DFT results

rhombohedral NaRb3Cs4H8 (#166)
functional: HSE
computed bandgap: 2.9 eV

monoclinic C7H14BiNO2S2 (#4)
functional: HSE
computed bandgap: 4.2 eV

Rb2HgPaCl6 (R3)
functional: HSE
computed bandgap: 3.5 eV

trigonal Ga2Cu2ScCa (#164)
functional: r²SCAN
computed bandgap: 0.0 eV

orthorhombic Sr2SiSe4 (#62)
functional: HSE
computed bandgap: 3.4 eV

rhombohedral GdLiSeS (#160)
functional: HSE
computed bandgap: 2.6 eV

orthorhombic CoZnGeO4 (#63)
functional: HSE
computed bandgap: 2.8 eV

rhombohedral SmBrClF (#160)
functional: HSE
remark: 4f levels left out
computed bandgap: 5.2 eV